Calculated properties

At the r²SCAN level, CaBeO2 [I-42d] shows an E_form of -2.92 eV/atom. At the HSEsol level, Rb2SiTe4 [P21/c] shows an E_form of -0.67 eV/atom. According to r²SCAN, Tm2Rh3In [P-3m1] has an E_form of -0.93 eV/atom. At the r²SCAN level, Sc4SiS3 [I4/mmm] shows an E_form of -1.82 eV/atom. At the r²SCAN level, Mg2Cd3TeS4 [Cm] shows an E_form of -1.07 eV/atom. According to r2SCAN+U, Ti4O7 [P1] has an E_form of -3.24 eV/atom. Experiment gives Ti4O7 (β) a formation enthalpy of -3404.5 kJ/mol (298 K). At the r2SCAN+rVV10 level, rock-salt MgS [Fm-3m] shows an E_form of -1.70 eV/atom. When MgS (Fm-3m) is measured, the formation enthalpy is -346 kJ/mol (298.15 K). According to r²SCAN, α-Ca3N2 (non-spin-polarized) has an E_form of -0.95 eV/atom. Measurements on Ca3N2 (Ia-3) find a formation enthalpy of -436.4 kJ/mol (298 K). At the r²SCAN level, Li3SrCuN2 [I4_1md] shows an E_form of -0.49 eV/atom. At the r²SCAN level, K3AuSn4 [Pmmn] shows an E_form of -0.39 eV/atom. At the r²SCAN level, spinel CdCr2Se4 shows an E_form of -0.84 eV/atom. According to GGA-PBEsol, Mo2GaC MAX phase has an E_form of -0.19 eV/atom. According to r2SCAN+U+rVV10, sarcopside-type Ni3(PO4)2 has an E_form of -1.98 eV/atom. According to r²SCAN, Ti3Zn2 [I4/mmm] has an E_form of -0.21 eV/atom. At the r²SCAN level, Lu6Ni2Ga [Immm] shows an E_form of -0.40 eV/atom. At the r²SCAN level, V3C2 [Immm] shows an E_form of -0.59 eV/atom. According to r²SCAN, ThNiSi3 [Cmmm] has an E_form of -0.65 eV/atom. At the r²SCAN level, orthorhombic Sr2SiO4 shows an E_form of -3.29 eV/atom. In the lab, it shows a formation enthalpy of -2305 kJ/mol, or -3.413 eV/atom (orthorhombic, 298 K). According to r2SCAN+rVV10, SrAuP [P6_3/mmc] has an E_form of -1.04 eV/atom. At the r²SCAN level, Bi2Mg4O9 [P-3c1] shows an E_form of -2.04 eV/atom. At the r2SCAN+rVV10 level, AsTe [Fm-3m] shows an E_form of 0.12 eV/atom. At the r2SCAN+rVV10 level, CuIn2AsS2 [I-4m2] shows an E_form of -0.51 eV/atom. According to r²SCAN, Pr2Mn3CoGe4 [P-4m2] has an E_form of -0.59 eV/atom. At the r²SCAN level, MnFe4Si3 [Amm2] shows an E_form of -0.27 eV/atom. According to r²SCAN, Li4Ge3 [C2/m] has an E_form of -0.27 eV/atom. According to r²SCAN, MnAl3 [Cmcm] has an E_form of -0.15 eV/atom. Measurements on MnAl3 (phase not stated) find a formation enthalpy of -15.3 kcal/mol (298 K). At the r²SCAN level, LiPrSb [Pnma] shows an E_form of -1.04 eV/atom. At the r²SCAN level, Fe7Al3 [C2/m] shows an E_form of -0.17 eV/atom. At the r²SCAN level, MnFe2Ga3 [C2/m] shows an E_form of -0.15 eV/atom. According to r²SCAN, GdCo2B6 [Immm] has an E_form of -0.44 eV/atom. According to r²SCAN, PrCo2In [Pmma] has an E_form of -0.23 eV/atom. At the r2SCAN+U level, Ga4V2O9 [C2/m] shows an E_form of -2.29 eV/atom.